- α-Al<sub>2</sub>O<sub>3</sub> (space group R-3c), defect pair of substitutional Cl on the O site and substitutional La on the Al site, charge 0, spin 1/2, about C1 symmetry, nucleus: O with 4 Al at 1.86 to 2.09 Å and 1 La at 2.81 Å, 2.81 Å from the atom with the most spin: DD-PBE0 on HSE06 geometries (remark: this charge is never the stable one) ¹⁷O A<sub>iso</sub> -65.4 MHz, A<sub>dip</sub>(¹⁷O) (A∥ = A<sub>iso</sub> + 2A_dip) -4.03 MHz, eQV_zz/h at the ¹⁷O nucleus 1.51 MHz, net spin within the atom's Voronoi cell 0.050 electrons
- monoclinic HfO<sub>2</sub> (space group P2<sub>1</sub>/c), defect pair of substitutional N on the O site and substitutional Ta on the Hf site, charge -1, spin 1/2, on the O site with 4 Hf at a mean 2.20 Å, about C1 symmetry, nucleus: O with 2 Hf at 2.03 to 2.12 Å and 1 Ta at 2.09 Å, 2.09 Å from the atom with the most spin: PBEsol on HSE06 geometries ¹⁷O A<sub>iso</sub> 3.82 MHz, A<sub>dip</sub>(¹⁷O) (A∥ = A<sub>iso</sub> + 2A_dip) -1.48 MHz, net spin within the atom's Voronoi cell 0.026 electrons
- periclase (MgO), substitutional Nb on the Mg site, charge +2, spin 1/2, about D4h symmetry, nucleus: O with 1 Nb at 2.00 Å and 5 Mg at 2.18 to 2.27 Å, 2.0 Å from the atom with the most spin, mean of 2 alike: hybrid DFT (HSE06) ¹⁷O A<sub>iso</sub> 2.00 MHz, A<sub>dip</sub>(¹⁷O) (A∥ = A<sub>iso</sub> + 2A_dip) -0.86 MHz, eQV_zz/h at the ¹⁷O nucleus 0.49 MHz, quadrupolar asymmetry parameter η<sub>Q</sub> 0.00, net spin within the atom's Voronoi cell -0.004 electrons, PAW-sphere p spin population of the atom -0.012 electrons
- C-type Y<sub>2</sub>O<sub>3</sub>, defect pair of substitutional Ca on the Y site and substitutional Si on the Y site, charge -1, spin 1/2, on the Y site with 6 O at a mean 2.28 Å and the Y site with 6 O at a mean 2.28 Å, about C1 symmetry, nucleus: O with 4 Y at 2.22 to 2.37 Å, 2.37 Å from the atom with the most spin: DD-PBE0 on HSE06 geometries (remark: this charge is never the stable one) ¹⁷O A<sub>iso</sub> -17.4 MHz, A<sub>dip</sub>(¹⁷O) (A∥ = A<sub>iso</sub> + 2A_dip) -3.16 MHz, eQV_zz/h at the ¹⁷O nucleus -0.94 MHz, net spin within the atom's Voronoi cell 0.061 electrons
- rutile TiO<sub>2</sub>, substitutional Cr on the Ti site, charge 0, spin 1, about C2 symmetry, nucleus: O with 1 Cr at 1.76 Å and 2 Ti at 2.09 Å, 1.76 Å from the atom with the most spin: PBEsol on HSE06 geometries ¹⁷O A<sub>iso</sub> 5.02 MHz, A<sub>dip</sub>(¹⁷O) (A∥ = A<sub>iso</sub> + 2A_dip) 6.57 MHz, eQV_zz/h at the ¹⁷O nucleus 2.23 MHz, net spin within the atom's Voronoi cell -0.044 electrons
- α-quartz SiO<sub>2</sub> (space group P3<sub>2</sub>21), defect pair of substitutional Hf on the Si site and substitutional S on the O site, charge +1, spin 1/2, about C1 symmetry, nucleus: O with 2 Si at 1.62 Å, 3.25 Å from the atom with the most spin: hybrid DFT (HSE06) ¹⁷O A<sub>iso</sub> -7.26 MHz, A<sub>dip</sub>(¹⁷O) (A∥ = A<sub>iso</sub> + 2A_dip) -2.09 MHz, eQV_zz/h at the ¹⁷O nucleus -5.38 MHz, quadrupolar asymmetry parameter η<sub>Q</sub> 0.24, net spin within the atom's Voronoi cell 0.016 electrons, s-projected spin magnetization within the atom's PAW sphere 0.001 electrons
- monoclinic ZrO<sub>2</sub>, defect pair of substitutional Hf on the Zr site and substitutional Nb on the Zr site, charge -1, spin 1, about C1 symmetry, nucleus: O with 3 Zr at 2.15 to 2.23 Å and 1 Nb at 2.28 Å, 2.28 Å from the atom with the most spin: hybrid DFT (HSE06) ¹⁷O A<sub>iso</sub> 0.68 MHz, A<sub>dip</sub>(¹⁷O) (A∥ = A<sub>iso</sub> + 2A_dip) 1.47 MHz, eQV_zz/h at the ¹⁷O nucleus 0.42 MHz, quadrupolar asymmetry parameter η<sub>Q</sub> 0.73, net spin within the atom's Voronoi cell 0.045 electrons, PAW-sphere p spin population of the atom 0.008 electrons
- hexagonal La<sub>2</sub>O<sub>3</sub>, substitutional Co on the La site, charge +1, spin 5/2, about C3v symmetry, nucleus: O with 1 Co at 1.84 Å and 3 La at 2.40 Å, 1.84 Å from the atom with the most spin: PBEsol on HSE06 geometries ¹⁷O A<sub>iso</sub> -11.0 MHz, A<sub>dip</sub>(¹⁷O) (A∥ = A<sub>iso</sub> + 2A_dip) -3.76 MHz, eQV_zz/h at the ¹⁷O nucleus -2.87 MHz, net spin within the atom's Voronoi cell 0.353 electrons
- B4 ZnO, defect pair of substitutional Ag on the Zn site and an O monovacancy, charge 0, spin 1/2, about Cs symmetry, nucleus: O with 4 Zn at 1.94 to 2.00 Å, 4.35 Å from the atom with the most spin, mean of 2 alike: r2SCAN on HSE06 geometries (remark: this charge is never the stable one; in a test radical the isotropic part was over 25% off the all-electron value) ¹⁷O A<sub>iso</sub> -9.95 MHz, A<sub>dip</sub>(¹⁷O) (A∥ = A<sub>iso</sub> + 2A_dip) -4.16 MHz
- tetragonal SrTiO<sub>3</sub> (space group I4/mcm), substitutional Re on the Ti site, charge +2, spin 1/2, about C1 symmetry, nucleus: O with 1 Re at 1.91 Å, 1 Ti at 2.09 Å and 2 Sr at 2.73 Å, 1.91 Å from the atom with the most spin, mean of 2 alike: hybrid DFT (HSE06) (remark: some of the distortion may be the host's own) ¹⁷O A<sub>iso</sub> -4.26 MHz, A<sub>dip</sub>(¹⁷O) (A∥ = A<sub>iso</sub> + 2A_dip) -13.5 MHz, eQV_zz/h at the ¹⁷O nucleus -2.88 MHz, quadrupolar asymmetry parameter η<sub>Q</sub> 0.82, net spin within the atom's Voronoi cell 0.083 electrons, s-projected spin magnetization within the atom's PAW sphere 0.001 electrons
- HfSiO4 (space group I41/amd), Si on Hf's site next to Si on Hf's site, charge +1, spin 1/2, about C1 symmetry, nucleus: O with 1 Si at 1.63 Å and 2 Hf at 2.12 to 2.28 Å, 2.8 Å from the atom with the most spin: hybrid DFT (HSE06) ¹⁷O A<sub>iso</sub> -4.68 MHz, A<sub>dip</sub>(¹⁷O) (A∥ = A<sub>iso</sub> + 2A_dip) -4.36 MHz, eQV_zz/h at the ¹⁷O nucleus 2.85 MHz, quadrupolar asymmetry parameter η<sub>Q</sub> 0.88, net spin within the atom's Voronoi cell 0.022 electrons, s-projected spin magnetization within the atom's PAW sphere 0.001 electrons
- ZrSiO4 (space group I41/amd), vacancy of Zr, charge -1, spin 1/2, about C1 symmetry, nucleus: O with 1 Si at 1.63 Å and 2 Zr at 2.13 to 2.34 Å, 2.76 Å from the atom with the most spin: r2SCAN on HSE06 geometries (remark: this charge is never the stable one; the state is in doubt; in a test radical the isotropic part was over 25% off the all-electron value) ¹⁷O A<sub>iso</sub> -8.08 MHz, A<sub>dip</sub>(¹⁷O) (A∥ = A<sub>iso</sub> + 2A_dip) -7.17 MHz